DFT results

1. initially bare α-Al2O3(0001), after adsorbing 7.3 HCl per nm², 1.37 nm² cell: r²SCAN+rVV10 (remark: a rebuilt layer, which a real surface needn't reach; from a provisional projection) mean Cl-Al ICOHP (added Cl bonded to 1 Al) -7.67 eV, mean Cl-Al bond order ICOBI (added Cl bonded to 1 Al) 0.92